Calculated properties

1. HfO2/SiO2/Si(001), O atom (bonded to 1 Si at 1.64 Å and 1 As at 1.83 Å with an angle of 147°; bonded to the added As; at the Si/SiO2 interface at the channel's upper face) at a Si dangling bond (backed by two Si and one O) with As in place of the Si (charge 0; 0.5 Å into the Si from the Si/SiO2 interface at the channel's upper face) in a stack: DFT-HSE06 (remark: one small model of the interface) intrinsic-atomic-orbital (IAO) charge of O (ground state) -0.86 e
2. the aqueous cleavage of the Si-H bond of SiH2(GeH3)-H (a cluster model of SiGe) by F⁻, 3 further explicit waters, etchant at 1 mol/L, associative path: ωB97M-V/SMD//B3LYP-D4 (remark: this method missed its lab check; the change with temperature is unreliable) Gibbs energy barrier at 80 °C (largest rise from the reactants or any minimum reached first) 125.8 kJ/mol, log10 of the Eyring rate per bond in s⁻¹ (80 °C, 1 mol/L of etchant) -5.7
3. gaseous ScH2, name: scandium dihydride: r²SCAN-D4//ωB97X-D3(BJ) (remark: not checked against measurements; a ground state's spin is unsure) adiabatic ionization energy 6.72 eV
4. the transition state of the gas-phase abstraction PtCl2(CO)2 + H → PtCl(CO)2 + HCl, doublet path: ωB97X-D3(BJ) magnitude of the imaginary frequency 515 cm-1, Pt-H distance (additional bond between the two reactants) 1.64 Å, Pt-H Mayer bond order (additional bond between the two reactants) 0.60, total Hirshfeld charge on the first reactant's atoms -0.01 e, net spin population on the first reactant's atoms 0.95
5. Ga–As pair (neutral atoms, isolated), spin treatment: unrestricted, state: lowest found: scalar-relativistic ωB97M-V (remark: unlike r2SCAN's) net number of unpaired spins (0.5 Å apart) 0.00
6. tetragonal NiZr4P (P4/mcc, tetragonal), r2SCAN lattice parameters and atomic positions: r²SCAN + Boltzmann transport with a constant relaxation time (remark: this method missed its lab check on Hall coefficients for a constant mean free path) ordinary weak-field Hall coefficient at 295 K (negative if electron-like) (field along a) 2.82 ×10⁻¹⁰ m³/C, ordinary weak-field Hall coefficient at 295 K (negative if electron-like) (field along c) -3.49 ×10⁻¹⁰ m³/C, ordinary weak-field Hall coefficient at 295 K (negative if electron-like) (averaged over directions) 0.719 ×10⁻¹⁰ m³/C
7. hydroxylated m-HfO2(-111) with 2.3 terminal and 2.3 bridging OH/nm², etch step *Hf + *OH + HCl(g) → *Hf-Cl + H2O(g) (HCl turning OH into H2O), 1.31 nm² slab cell: r²SCAN+rVV10 (remark: not checked against measurements; a barrierless path may exist; a lower path may exist) activation barrier (from the adsorbed state) 0.05 eV, transition-state energy (relative to the separated reactants) -0.56 eV
8. α-quartz SiO2 (P3221), interstitial O next to interstitial O, charge -1, spin 1/2, about C1 symmetry, nucleus: O with 2 Si at 1.60 to 1.61 Å, 2.63 Å from the atom with the most spin: DFT-HSE06 isotropic ¹⁷O hyperfine coupling a -4.42 MHz, axial ¹⁷O hyperfine coupling b (A∥ = a + 2b) -1.33 MHz, quadrupole coupling eQVzz/h of ¹⁷O -5.74 MHz, field-gradient asymmetry η 0.04, net spin on the atom (in its Voronoi cell) 0.006 electrons, net s spin on the atom (in its PAW sphere) 0.001 electrons
9. hexagonal Ni2CaSi (P63/mmc, hexagonal), r2SCAN lattice parameters and atomic positions: DFT-HSE06 mean Fermi velocity 7.98 ×10⁵ m/s
10. hydrogenated amorphous silicon carbide (SiC:H) with 42% H (modelled as Si40C44H60), reaction Si-C + H2 → Si-H + H-C of one molecule with one Si-C bond, at one 1.94 Å bond picked for a low transition state, with the attacked Si bonded to 3 C and 1 Si, and the leaving C to 1 H and 3 Si at angles of 105°, 111° and 112° to the bond, with the molecule beside it, before it reacts: r²SCAN+rVV10 (remark: the glass is a bond-switching model) distance from the attacked Si to the leaving C 1.94 Å, distance from the attacked Si to the molecule's attacking H 2.39 Å, distance from the molecule's attacking H to the transferred H 0.74 Å, distance from the leaving C to the transferred H 3.21 Å
11. Ti on the Ru site at the Σ3 (112)[1-10] symmetric tilt grain boundary of CsCl-type RuAl, with 1.15 solute atoms per square nanometre: PBEsol + Landauer transport (remark: the same calculation in r2SCAN missed its lab check on pure metals' clean boundaries; may not be converged) specific resistance added to the clean boundary's 0.225 fΩ m², specific resistance 0.847 fΩ m², mean electron reflection probability 53.6 %, Landauer conductance per area 0.6331 ×10¹⁵ S/m²
12. gas-phase reaction BCl2(NEt2) → BCl(NEt2) + Cl: CCSD(T)//PBE0-D3(BJ) (remark: not checked against measurements) bond dissociation enthalpy at 298 K 498.4 kJ/mol
13. Cu2O(100) with 5.6 bridging OH per nm² (a model of copper's native oxide), bis(cyclopentadienyl)dihydridomolybdenum adsorbed, 1.43 nm² cell: HSE06-D3(BJ)//r²SCAN+rVV10 (remark: not checked against measurements) molecular adsorption energy (negative if bound) -1.18 eV
14. reaction CH3CH2CH2* → CH3CHCH2* + H* on Ru/Si-terminated CsCl-type RuSi(110): rev-vdW-DF2 C-H distance in the transition state (breaking bond) 1.57 Å, magnitude of the transition state's imaginary frequency (rigid slab) 691 cm-1, net Bader charge on the adsorbate in the transition state -0.11 e, zero-point correction to the forward barrier -0.12 eV
15. amorphous indium gallium zinc oxide with an atomic ratio of In:Ga:Zn = 2:1:3, Zn atom (bonded to 4 O; 3.99 Å from the defect) at interstitial H (charge -1; as H on metal; nearest metals In at 1.8 Å, In at 2.5 Å, In at 2.9 Å, In at 3.2 Å and Zn at 3.3 Å): LAK on r²SCAN geometries (remark: such values missed their lab check; a learned potential made the glass; usually not the lowest form at this charge) quadrupole coupling C_Q of ⁶⁷Zn 25.1 MHz
16. gaseous ZrCp(NMe2)3⁺, doublet, cation of: (cyclopentadienyl)tris(dimethylamido)zirconium: ωB97X-D3(BJ) zero-point energy 9.022 eV
17. 4H-SiC (P63mc), C on Si's site next to interstitial C, 4H polytype, charge -1, Cs symmetry: PBEsol at r²SCAN's lattice bond length C-C (the shortest at the defect) 1.432 Å
18. aqueous conversion of [Zn(HO2)(OH)(H2O)3] (distorted trigonal bipyramidal, singlet, ligand bound by 1 O, protonated at O) to [Zn(H2O2)(OH)2(H2O)] (tetrahedral, singlet, ligand bound by 1 OH, protonated at O and coordinated O), balanced by liquid water; ligand, in any protonation state: peroxide: LC-ωPBE-D3(BJ)/SMD//B3LYP-D4 with no outer waters (remark: not checked against measurements) standard Gibbs energy change at 25 °C -3.1 kJ/mol
19. InGaZnO4 in the amorphous phase, Zn atom (bonded to 4 O; 3.97 Å from the defect) at an O vacancy holding two H (charge +2; as one H on metal and a hydroxyl; the missing O was bonded to 1 In, 1 Ga and 1 Zn; nearest metals Zn at 1.9 Å, Ga at 2.0 Å, In at 2.5 Å, Ga at 2.7 Å and Ga at 3.1 Å): HSE06 on r²SCAN geometries (remark: such values missed their lab check; a learned potential made the glass) quadrupole coupling C_Q of ⁶⁷Zn 30.3 MHz
20. alpha-aluminium oxide (R-3c, rhombohedral), lithium dopant on an aluminum site, most stable geometry for each charge state: HSEsol (remark: not checked against measurements) lowest principal value of the elastic dipole (positive if it expands the crystal) (charge 0) -2.9 eV, middle principal value of the elastic dipole (positive if it expands the crystal) (charge 0) 7.3 eV, highest principal value of the elastic dipole (positive if it expands the crystal) (charge 0) 13.3 eV
21. Zn-doped (11-22)[1-100] symmetric tilt GB in hcp Ru, Ru substitutional site, 2.3 Å off the boundary plane, 1 solute/0.95 nm²: DFT-r2SCAN (remark: this method missed its lab check) segregation energy from a substitutional site in bulk Ru (negative if bound) -0.16 eV
22. reaction in which H2O2 oxidizes the Si-Si bond of the silicon model cluster Si(SiH3)F2-SiH3 in water, multistep oxidation in 1 M etchant with 3 extra explicit solvent waters: ωB97M-V/C-PCM//B3LYP-D4 (remark: this method missed its lab check) Gibbs energy barrier at 25 °C (largest rise from the reactants or any minimum reached first) 75.2 kJ/mol, log10 of the Eyring rate per bond in s⁻¹ (25 °C, 1 mol/L of etchant) -0.4
23. cleavage of hydrogen from surface-bound CH3N, with CH2N and H both staying adsorbed, on tetragonal MoSi2(112) terminated by silicon: RPBE//rev-vdW-DF2 (remark: not checked against measurements) reaction energy (each species adsorbed separately) 0.22 eV
24. gaseous HfCl(NH3)⁻, triplet, anion of: amminechlorohafnium: r²SCAN-D4//ωB97X-D3(BJ) (remark: the singlet is spin-contaminated, so the true gap is probably about twice this; a ground state's spin is unsure; more diffuse functions might bind the anion more) electronic energy of the singlet relative to the triplet 0.11 eV